DFT results

Calculations on the reaction O-H* + Sn(NMe2)4 → O-Sn(NMe2)3* + HNMe2 (first ligand exchange) on non-crystalline SiO$_2$ with 4.1 surface OH per nm² (1.45 nm² cell) with r2SCAN+rVV10 (remark: one patch of a glass that a learned potential made) yield a r(Sn-O), bond formed, in the product geometry of 2.02 Å.